Calculated properties

1. LuCo2B2 [I4/mmm, tetragonal]: PBEsol, Reuss's bound at 300 K Reuss bulk modulus at 300 K by PBEsol 140.6 GPa